| compound | functional | remark | result |
|---|---|---|---|
| melt-quenched amorphous Co–Ta–W–Zr (58 at.% Co, 17 at.% Ta, 14 at.% W and 11 at.% Zr) | r2SCAN | a learned potential made the glass | volumetric mass density 12.00 g/cc; average CN 12.3; avg. bond length 2.702 angstrom; ΔEf 0.0819 eV atom⁻¹ |
| glassy As–Sb–Te (34 at.% As, 8 at.% Sb and 58 at.% Te) | r2SCAN+rVV10 | a learned potential made the glass | volumetric mass density 5.555 g/cc; modulus of elasticity 21.3 GPa; average CN 2.52; avg. bond length 2.705 angstrom; ΔEf 0.0945 eV atom⁻¹ |
| amorphous Hf71Sr24Al5 oxide | r2SCAN+rVV10 | a learned potential made the glass | volumetric mass density 7.863 g/cc; modulus of elasticity 110 GPa; average cation coordination number 6.33; avg. bond length 2.225 angstrom; ΔEf -3.62 eV atom⁻¹ |
| glassy Si–Se (18 at.% Si and 82 at.% Se) | r2SCAN+rVV10 | a learned potential made the glass | volumetric mass density 3.733 g/cc; modulus of elasticity 11.0 GPa; average CN 2.36; avg. bond length 2.318 angstrom; ΔEf -0.180 eV atom⁻¹ |
| glassy SiSrOx (Si:Sr = 61:39) | r2SCAN+rVV10 | a learned potential made the glass | volumetric mass density 3.363 g/cc; modulus of elasticity 64.0 GPa; average cation coordination number 5.15; avg. bond length 2.139 angstrom; ΔEf -3.15 eV atom⁻¹ |
| glassy ZnInSiOx (Zn:In:Si = 56:28:16) | r2SCAN+rVV10 | a learned potential made the glass | volumetric mass density 5.435 g/cc; modulus of elasticity 91.7 GPa; average cation coordination number 4.61; avg. bond length 1.996 angstrom; ΔEf -1.92 eV atom⁻¹ |
| amorphous Zr45La44Al11 oxide | r2SCAN+rVV10 | a learned potential made the glass | volumetric mass density 5.612 g/cc; modulus of elasticity 106 GPa; average cation coordination number 6.38; avg. bond length 2.285 angstrom; ΔEf -3.67 eV atom⁻¹ |
| glassy Sn-In-O (cation ratio Sn:In = 63:37) | r2SCAN+rVV10 | a learned potential made the glass | volumetric mass density 6.738 g/cc; modulus of elasticity 126 GPa; average cation coordination number 5.87; avg. bond length 2.103 angstrom; ΔEf -1.77 eV atom⁻¹ |
| glassy Si-Zr-B-O-N (cation ratio Si:Zr:B = 77:18:5, N/(N+O) = 0.26) | r2SCAN+rVV10 | a learned potential made the glass | volumetric mass density 3.015 g/cc; modulus of elasticity 104 GPa; average cation coordination number 4.20; avg. bond length 1.750 angstrom; ΔEf -2.48 eV atom⁻¹ |
| glassy Al-Hf-O-N (cation ratio Al:Hf = 68:32, N/(N+O) = 0.23) | r2SCAN+rVV10 | a learned potential made the glass | volumetric mass density 5.739 g/cc; modulus of elasticity 175 GPa; average cation coordination number 5.00; avg. bond length 1.944 angstrom; ΔEf -2.89 eV atom⁻¹ |
| melt-quenched amorphous Co–Fe–Si–B (51 at.% Co, 31 at.% Fe, 6 at.% Si and 12 at.% B) | r2SCAN | a learned potential made the glass | volumetric mass density 7.875 g/cc; average CN 12.4; avg. bond length 2.479 angstrom; ΔEf -0.0134 eV atom⁻¹ |
| glassy Sb–Te (14 at.% Sb and 86 at.% Te) | r2SCAN+rVV10 | a learned potential made the glass | volumetric mass density 5.804 g/cc |